Computed values

free-standing HfO2 slab (parent phase: monoclinic P21/c, orientation: (-111), cation layers: 6), no surface passivation, Al incorporated on Hf sites of the uppermost cation layer, 2 per 44 Å² cell along with 1 oxygen vacancy by PBEsol on r2SCAN+rVV10 geometries (remark: the same calculation in r2SCAN+rVV10 missed its lab check) => segregation energy from the film's middle (negative if favorable) -0.608 eV per Al